{"formula": "HfVO4", "sg": "P2/c", "xc": "DFT-HSE06", "theoretical smallest direct band-gap energy Eg,dir [eV]": 2.94}
{"formula": "vacancy-ordered double perovskite Rb2ZrCl6", "case": "neutral Cl vacancy (VCl)", "xc": "r²SCAN+rVV10", "total magnetic moment difference (cell with one vacancy minus perfect cell) [Bohr magnetons]": 0.99}